Simulation summary

When the cesium barium cadmium antimonide Cs2BaCdSb2 [Pmc21, orthorhombic] (temperature: 300) is calculated with Boltzmann equation in PET-OMAD, on a structure that the potential relaxed and DFT didn't, the κC/(κP + κC) at room temperature (phonon BTE, ML potential) is 26 %, the four-phonon scattering fraction for heat-carrying phonons at room temperature (BTE, MLIP) is 11 % and the phonon mean free path at 50% cumulative lattice thermal conductivity at room temperature (BTE, machine-learning potential) is 9.5 nm.

When Ga2SiAs2 [Cm, monoclinic] (temperature: 300, grain: 50) is calculated with Boltzmann equation in PET-MAD, on a structure that the potential relaxed and DFT didn't, the κC/(κP + κC) at room temperature (phonon BTE, ML potential) is 0.0 %, the four-phonon scattering fraction for heat-carrying phonons at room temperature (BTE, MLIP) is 8 %, the phonon mean free path at 50% cumulative lattice thermal conductivity at room temperature (BTE, machine-learning potential) is 247.5 nm and the mean LTC in 50 nm grains at room temperature from Boltzmann transport calculations using a machine-learned force field is 6.64 W/m·K.

When the sodium lithium copper nitride NaLi4CuN2 [Imm2, orthorhombic] (temperature: 300) is calculated with Boltzmann equation in PET-MAD, on a structure that the potential relaxed and DFT didn't, the κC/(κP + κC) at room temperature (phonon BTE, ML potential) is 17 %, the four-phonon scattering fraction for heat-carrying phonons at room temperature (BTE, MLIP) is 17 % and the phonon mean free path at 50% cumulative lattice thermal conductivity at room temperature (BTE, machine-learning potential) is 3.8 nm.

When the potassium sodium cadmium oxide KNaCdO2 [Pnma, orthorhombic] (temperature: 300) is calculated with Boltzmann equation in PET-MAD, on a structure that the potential relaxed and DFT didn't, the κC/(κP + κC) at room temperature (phonon BTE, ML potential) is 33 %, the four-phonon scattering fraction for heat-carrying phonons at room temperature (BTE, MLIP) is 9 % and the phonon mean free path at 50% cumulative lattice thermal conductivity at room temperature (BTE, machine-learning potential) is 14.0 nm.

When chalcopyrite AgGaSe2 [I-42d] (temperature: 300) is calculated with Boltzmann equation in PET-MAD, on a structure that the potential relaxed and DFT didn't, the κC/(κP + κC) at room temperature (phonon BTE, ML potential) is 13 %, the four-phonon scattering fraction for heat-carrying phonons at room temperature (BTE, MLIP) is 27 % and the phonon mean free path at 50% cumulative lattice thermal conductivity at room temperature (BTE, machine-learning potential) is 11.7 nm.

We ran Boltzmann equation in PET-OMAD, on a structure that the potential relaxed and DFT didn't on the barium osmium nitride Ba2OsN4 [C2/m, monoclinic] (temperature: 300) and found that its κC/(κP + κC) at room temperature (phonon BTE, ML potential) is 11 %, its four-phonon scattering fraction for heat-carrying phonons at room temperature (BTE, MLIP) is 14 % and its phonon mean free path at 50% cumulative lattice thermal conductivity at room temperature (BTE, machine-learning potential) is 10.4 nm.

When the palladium platinum sulfide PdPt2S6 [P-3m1, trigonal] (temperature: 300) is calculated with Boltzmann equation in PET-MAD, on a structure that the potential relaxed and DFT didn't, the κC/(κP + κC) at room temperature (phonon BTE, ML potential) is 0.0 %, the four-phonon scattering fraction for heat-carrying phonons at room temperature (BTE, MLIP) is 7 % and the phonon mean free path at 50% cumulative lattice thermal conductivity at room temperature (BTE, machine-learning potential) is 256.5 nm.

We ran Boltzmann equation in PET-MAD, on a structure that the potential relaxed and DFT didn't on Pt2GeO6 [Pmn21, orthorhombic] (temperature: 300) and found that its κC/(κP + κC) at room temperature (phonon BTE, ML potential) is 1 %, its four-phonon scattering fraction for heat-carrying phonons at room temperature (BTE, MLIP) is 3 % and its phonon mean free path at 50% cumulative lattice thermal conductivity at room temperature (BTE, machine-learning potential) is 65.2 nm.

When InGaO3 [R-3] (temperature: 300) is calculated with Boltzmann equation in PET-OMAD, on a structure that the potential relaxed and DFT didn't, the κC/(κP + κC) at room temperature (phonon BTE, ML potential) is 4 %, the four-phonon scattering fraction for heat-carrying phonons at room temperature (BTE, MLIP) is 5 % and the phonon mean free path at 50% cumulative lattice thermal conductivity at room temperature (BTE, machine-learning potential) is 72.8 nm.

When the lithium copper oxide LiCuO [I4/mmm, tetragonal] (temperature: 300) is calculated with Boltzmann equation in PET-MAD, on a structure that the potential relaxed and DFT didn't, the κC/(κP + κC) at room temperature (phonon BTE, ML potential) is 3 %, the four-phonon scattering fraction for heat-carrying phonons at room temperature (BTE, MLIP) is 14 % and the phonon mean free path at 50% cumulative lattice thermal conductivity at room temperature (BTE, machine-learning potential) is 44.8 nm.

We ran Boltzmann equation in PET-MAD, on a structure that the potential relaxed and DFT didn't on the strontium zinc nitride SrZn2N2 [P-3m1, trigonal] (temperature: 300) and found that its κC/(κP + κC) at room temperature (phonon BTE, ML potential) is 2 %, its four-phonon scattering fraction for heat-carrying phonons at room temperature (BTE, MLIP) is 7 % and its phonon mean free path at 50% cumulative lattice thermal conductivity at room temperature (BTE, machine-learning potential) is 28.2 nm.

When Rb2Ag2TiSe4 [P42/mcm] (temperature: 300) is calculated with Boltzmann equation in PET-MAD, on a structure that the potential relaxed and DFT didn't, the κC/(κP + κC) at room temperature (phonon BTE, ML potential) is 13 %, the four-phonon scattering fraction for heat-carrying phonons at room temperature (BTE, MLIP) is 16 % and the phonon mean free path at 50% cumulative lattice thermal conductivity at room temperature (BTE, machine-learning potential) is 12.4 nm.

When LuYO2Te [P4/nmm] (temperature: 300) is calculated with Boltzmann equation in PET-MAD, on a structure that the potential relaxed and DFT didn't, the κC/(κP + κC) at room temperature (phonon BTE, ML potential) is 2 %, the four-phonon scattering fraction for heat-carrying phonons at room temperature (BTE, MLIP) is 8 % and the phonon mean free path at 50% cumulative lattice thermal conductivity at room temperature (BTE, machine-learning potential) is 15.1 nm.

When Ba2Ca2Sb2Te [P212121, orthorhombic] (temperature: 300) is calculated with Boltzmann equation in PET-MAD, on a structure that the potential relaxed and DFT didn't, the κC/(κP + κC) at room temperature (phonon BTE, ML potential) is 29 %, the four-phonon scattering fraction for heat-carrying phonons at room temperature (BTE, MLIP) is 7 % and the phonon mean free path at 50% cumulative lattice thermal conductivity at room temperature (BTE, machine-learning potential) is 7.9 nm.

When PbPoO3 [P41] (temperature: 300) is calculated with Boltzmann equation in PET-MAD, on a structure that the potential relaxed and DFT didn't, the κC/(κP + κC) at room temperature (phonon BTE, ML potential) is 36 %, the four-phonon scattering fraction for heat-carrying phonons at room temperature (BTE, MLIP) is 13 % and the phonon mean free path at 50% cumulative lattice thermal conductivity at room temperature (BTE, machine-learning potential) is 11.1 nm.

When Ba2TiO4 [P21/c] (temperature: 300) is calculated with Boltzmann equation in PET-MAD, on a structure that the potential relaxed and DFT didn't, the κC/(κP + κC) at room temperature (phonon BTE, ML potential) is 33 %, the four-phonon scattering fraction for heat-carrying phonons at room temperature (BTE, MLIP) is 11 % and the phonon mean free path at 50% cumulative lattice thermal conductivity at room temperature (BTE, machine-learning potential) is 8.2 nm.